Computed values

Crystal	Method	Remark	Through-sheet diffusion barrier from the deepest site [eV]
one Re atom on free-standing monolayer 1H-MoS2 with two neighbouring empty S columns	RPBE on r2SCAN+rVV10 geometries	not checked against measurements; leaving the opening costs more	2.13
W adatom on a free-standing InSe monolayer containing a single top-layer Se vacancy	rev-vdW-DF2 on r2SCAN+rVV10 geometries	not checked against measurements; may not be converged; the highest hop lies on one face, not in the crossing; assumes that the spin changes freely; leaving the opening costs more	2.90